Simulation summary

Calculations on CH3O* dissociation to HCHO* and H* on NiSi(010) with mixed Ni/Si termination (indexed with b < a < c) with r²SCAN+rVV10//rev-vdW-DF2 (remark: the same calculation in rev-vdW-DF2 missed its lab check) yield an activation barrier from the adsorbed reactant of 1.18 eV.
Calculations on the reaction MoO2Cl2* → MoO2Cl* + Cl* on Mo(321) precovered with 10.8 H per nm² (1.11 nm² cell) with RPBE//rev-vdW-DF2 (remark: a pose with a barely broken bond is lower; an adsorbed state may be short-lived; it may split as it lands; the layer rearranges into a higher form than its reference, and a lower one may exist; the top lies below the separated reactants or products) yield an activation barrier from the adsorbed reactant of -0.04 eV.
Calculations on the reaction CHCH2CCCH* → CH2CCCH* + CH* on Rh(211) with RPBE//rev-vdW-DF2 yield an activation barrier from the adsorbed reactant of 0.76 eV.
With rev-vdW-DF2, we obtain for MoI3_ads → MoI2_ads + I_ads on silicon-terminated Mo3Si(110) (remark: this method missed its lab check) an activation barrier from the adsorbed reactant of 0.26 eV.